Simulation summary

formula & space group & system & theory & result \\
\hline
Al$_{4}$Ti$_{3}$Ru & P4/mmm, no. 123 & - & DFT (PBEsol) & volume 15.1 Å3/atom \\
La$_{2}$SbSe & Fd$\bar{3}$m, no. 227 & (001)-plane biaxial strain: +2.4%, cell clamped out of plane & PET-MAD-S 1.6 (machine-learned potential) & energy difference ΔE with respect to the unstrained lattice 16.92 meV atom⁻¹; mean in-plane normal stress in the tension-positive convention 3.381 GPa \\
CoPuC$_{2}$ & Amm2, no. 38 & biaxial ε$_{∥}$ = +2.25%, (001) plane & DFT (LDA) & net magnetic moment μ 1.17 μB/atom \\
HgCrO$_{2}$ & R$\bar{3}$m, no. 166 & - & PBEsol+DMFT & largest lasting magnetic moment of any d shell in the paramagnetic regime 2.688 μ_B; maximum equal-time d-shell moment 2.910 μ_B \\